SrCF [C2/m] | DFT-LDA | ΔH_f: -2.02 eV per atom
ordered Ba0.5Sr0.5SnTe2 [P2/m] | DFT (PBEsol) | ΔH_f: -0.97 eV per atom
PbZn3TeS3 [Pm] | r2SCAN+SOC | ΔH_f: -0.66 eV per atom
MgAl2Se4 [Cccm] | HSE06 hybrid DFT | ΔH_f: -0.99 eV per atom
BeHgZn2S4 [I-42m] | PET-OMat-S (machine-learned potential) | ΔH_f: -0.69 eV per atom
ordered LaCuGe0.5Sn0.5 [P-6m2] | DFT-LDA | ΔH_f: -0.61 eV per atom
Ag2InAlSe4 [I-4] | HSE06 hybrid DFT (remark: doubtful: it includes the strain energy of another functional's geometry) | ΔH_f: -0.67 eV per atom
Cd5S3Te2 [R3m] | r2SCAN+D3(BJ)-ATM (remark: doubtful: it includes the strain energy of another functional's geometry) | ΔH_f: -0.68 eV per atom
Al2BiSe [R-3m] | MS-B86bl | ΔH_f: -0.05 eV per atom
ordered Ga0.4Al0.2In0.4Sb [R3m] | r2SCAN+rVV10 (remark: doubtful: it includes the strain energy of another functional's geometry) | ΔH_f: -0.19 eV per atom
CsAgS [P6_3/mmc] | PET-OMAD-S (machine-learned potential) | ΔH_f: -0.67 eV per atom
Li3BiS4 [I-42m] | r2SCAN+SOC | ΔH_f: -0.84 eV per atom